Simulation summary

Zn4CdMgO6 in Cmmm, #65 / LDA / enthalpy of mixing ΔH_mix from the I4/mmm end members MgZn2O3 and CdZn2O3 16.69 meV atom⁻¹